H-passivated Ge(110) slab, one H per top Ge atom, with 2.9 HCl per square nanometre adsorbed on it, 1.36 nm² cell / r2SCAN+rVV10 (remark: a rebuilt layer, which a real surface needn't reach; from a provisional projection) / mean H-Ge ICOHP (added H bonded to 1 Ge) -6.13 eV / mean H-Ge bond order ICOBI (added H bonded to 1 Ge) 0.92